Computed values

Calculations on the loss of one Cl atom from adsorbed RuCl4 to the Ru(0001) surface, leaving RuCl3* and Cl*, at an oxygen precoverage of 9.8 atoms per nm² (1.02 nm² cell) with rev-vdW-DF2 (remark: this method missed its lab check on clean surfaces' barriers) yield an activation barrier relative to the adsorbed reactant of 0.43 eV, an apparent activation barrier, referenced to the gas-phase reactant of -2.17 eV and a ΔE_TS relative to the clean surface (gas-phase reference for both) of 3.74 eV. With RPBE//rev-vdW-DF2, we obtain for N2H4(ads) → 2 NH2(ads) on Mo(321) with 10.8 preadsorbed F atoms per nm² (1.11 nm² cell) (remark: the layer rearranges into a higher form than its reference, and a lower one may exist) an activation barrier relative to the adsorbed reactant of 0.75 eV. With RPBE//rev-vdW-DF2, we obtain for the bond-breaking step Ir(CH2CHCH2)(CO)3* → Ir(CH2CCH2)(CO)3* + H* on hydrogen-precovered iridium (211), 5.5 H nm⁻² (1.82 nm² cell) (remark: an adsorbed state may be short-lived; it may split as it lands) an activation barrier relative to the adsorbed reactant of 0.69 eV. With RPBE//rev-vdW-DF2, we obtain for the Al(CH3)2Cl* → Al(CH3)2* + Cl* step on Al-terminated RuAl(100) at a PF3 precoverage of 1.9 nm⁻² (1.07 nm² cell) (remark: an adsorbed state may be short-lived) an activation barrier relative to the adsorbed reactant of 0.41 eV. With RPBE//rev-vdW-DF2, we obtain for the loss of one H atom from adsorbed CHCHCHCHCCHCH to the Rh(100) surface, leaving CHCHCCHCHCHC* and H* an activation barrier relative to the adsorbed reactant of 0.64 eV. Calculations on the elementary step AlHI* + * → AlH* + I* on Ni2Al3(10-11) with Al termination with rev-vdW-DF2 (remark: this method missed its lab check; the saddle has no imaginary mode on a rigid slab) yield an activation barrier relative to the adsorbed reactant of 0.17 eV. Calculations on the reaction CH3C(CH2)NCHCH* → CH2C(CH2)NCHCH* + H* on Ni/Si-terminated NiSi(010) (axes b < a < c) with r2SCAN+rVV10//rev-vdW-DF2 (remark: the same calculation in rev-vdW-DF2 missed its lab check) yield an activation barrier relative to the adsorbed reactant of 0.77 eV.